With DFT (r2SCAN), we obtain for an O atom (bonded to 2 In and 1 Zn; to 3 In and 1 Zn without the defect; 3.77 Å from the defect) at an O vacancy (charge 0; the missing O was bonded to 2 In and 1 Ga; nearest metals In at 1.9 Å, In at 2.0 Å, Ga at 2.9 Å, Zn at 3.9 Å and Zn at 4.0 Å) in low-density a-InGaZnO<sub>4</sub> model with ρ = 5.53 g·cm⁻³ (remark: such values missed their lab check; a learned potential made the glass) a quadrupole coupling C_Q of ¹⁷O of 5.75 MHz and a field-gradient asymmetry η of 0.15.